Calculated properties

Ca2AgGa7 (#99); DFT-r2SCAN; reflectivity (450 nm): 62 %; reflectivity (550 nm): 59 %; reflectivity (633 nm): 62 %; reflectivity (650 nm): 63 %
Sc2Mg2Tc (I4/mmm); DFT-r2SCAN; Mg NQCC (absolute value): 1.55 MHz; highest NQR transition frequency for Mg: 0.465 MHz; Vzz at the Tc nucleus: 9.91 ×10²¹ V/m²; Tc-site field-gradient asymmetry parameter: 0.00; Tc NQCC (absolute value): 30.9 MHz; highest NQR transition frequency for Tc: 5.15 MHz